First-principles data

[r2SCAN] lanthanum rhodium silicide (LaRh₂Si₂) [#139]: logarithmic mean energy of the phonons that couple in r2SCAN = 20.0 meV, London penetration depth without defects in r2SCAN = 57 nm, coherence length without defects in r2SCAN = 806 nm, spread of the superconducting gap over the Fermi surface in r2SCAN = 117 %, product of λ and the phonons' mean square energy in r2SCAN = 278 meV²